crystal	system	method	remark	result
near-interface C dangling bond with three Si back-bonds at SiO₂ on both polar faces of 4H-SiC, in model 2	0.8 Å into the 4H-SiC from interface 2, the C face, (000-1), of 4H-SiC against SiO2, total charge 0, reaction: C• + H2 → C-H + H	r2SCAN+rVV10	one path at one site in one model; the same calculation in HSE06 missed its lab check	forward barrier 0.41 eV; reverse barrier 0.35 eV; reaction energy (final less initial state) 0.06 eV
Si DB backed by three N atoms near the interface of Si₃N₄ with the polar faces of Al₀.₂₅Ga₀.₇₅N	1.0 Å into the amorphous Si3N4 from interface 2, the N face, (000-1), of Al0.25Ga0.75N against Si3N4, total charge 0, reaction: Si• + H2 → Si-H + H	HSE06	one path at one site in one model; not checked against measurements	forward barrier 0.57 eV
Si dangling bond (backed by one Ge, one O and one Si) near the interface of HfO₂/SiO₂ on Si₀.₅Ge₀.₅(001) strained to Si	0.7 Å into the Si0.5Ge0.5 from interface 1, the upper (001) face of Si0.5Ge0.5 against SiO2, total charge 0, reaction: Si• + HF → Si-F + H	r2SCAN+rVV10	one path at one site in one model; the released atom ends up bonded, not free; not checked against measurements	forward barrier 0.98 eV; reverse barrier 1.70 eV; reaction energy (final less initial state) -0.72 eV
silicon dangling bond with three silicon back bonds near the interface of HfO₂ on SiO₂/Si(001)	0.4 Å into the Si from interface 1, the upper (001) face of Si against SiO2, total charge +1, reaction: Si-H + H in a bond of the channel → bare Si + H2	HSE06	one path at one site in one model; this method missed its lab check	forward barrier 0.86 eV; reverse barrier 0.46 eV; reaction energy (final less initial state) 0.40 eV
Ga DB backed by three N atoms near the interface of SiO₂ with the polar faces of Al₀.₂₅Ga₀.₇₅N	0.6 Å into the Al0.25Ga0.75N from interface 1, the metal face, (0001), of Al0.25Ga0.75N against SiO2, total charge +1, reaction: Ga-H + H on an anion → bare Ga + H2	HSE06	one path at one site in one model; the reactants have a lower arrangement; not checked against measurements	forward barrier 0.33 eV; reaction energy (final less initial state) 0.11 eV
regular Al-O bond near the interface of Al2O3 on GaN(0001)	1.6 Å into the amorphous Al2O3 from interface 1, the Ga face, (0001), of GaN against Al2O3, total charge 0, reaction: among the atoms of Al-O + H2, a step that breaks Ga-O, O-Al and H-H and forms Ga-H and O-H	r2SCAN	one path at one site in one model; a more direct path may be much lower; not checked against measurements	forward barrier 0.87 eV; reverse barrier 0.37 eV
O vacancy near the amorphous SiO₂/amorphous InGaZnO₄ interface	1.2 Å into the amorphous InGaZnO4 from interface 2, total charge +2, reaction: H in the O vacancy + H on a nearby anion → the vacancy + H2	HSE06	one path at one site in one model; the bonds that change differ from those named; an end point may not be fully relaxed; may include a change elsewhere in the stack; more than one step, with one saddle converged; the reactants have a lower arrangement; not checked against measurements	forward barrier 0.88 eV
host-network oxygen near the interface of a-In₃GaZn₂O₈ covered by a-HfO₂	1.6 Å into the amorphous In3GaZn2O8 from interface 2, total charge +1, reaction: O-H → H on another O, sought towards the channel's middle	HISS	one path at one site in one model; a doubtful saddle; no saddle lies above both ends; the reactants have a lower arrangement; not checked against measurements	forward barrier 0.33 eV
regular hafnium-oxygen bond near the interface of amorphous HfO₂ on amorphous In₂O₃	2.0 Å into the amorphous HfO2 from interface 1, total charge 0, reaction: among the atoms of Hf-O + HF, a step that breaks O-H and forms O-H	r2SCAN	one path at one site in one model; a more direct path may be much lower; not checked against measurements	forward barrier 0.73 eV; reverse barrier 0.22 eV
O vacancy near the amorphous HfO₂/amorphous Al₂O₃ interface	0.1 Å into the amorphous Al2O3 from interface 1, total charge +1, reaction: H in the O vacancy → the vacancy + H on a nearby anion	HSE06	one path at one site in one model; not checked against measurements	forward barrier 2.36 eV; reverse barrier 0.24 eV; reaction energy (final less initial state) 2.12 eV
regular O atom near the interface of amorphous Al2O3 on β-Ga2O3(-201)	5.4 Å into the amorphous Al2O3 from interface 2, total charge +1, reaction: O-H → H on another O, sought towards the channel's middle	HSE06	one path at one site in one model; the reactants have a lower arrangement; not checked against measurements	forward barrier 0.56 eV
normal Si-Si linkage near the interface of Si-lattice-matched strained Si₀.₅Ge₀.₅(001) with SiO₂	1.6 Å into the Si0.5Ge0.5 from interface 1, total charge 0, reaction: Si-Si + H2 → Si-H + H-Si	HISS	one path at one site in one model; the reactants have a lower arrangement; not checked against measurements	forward barrier 1.87 eV; reaction energy (final less initial state) -0.04 eV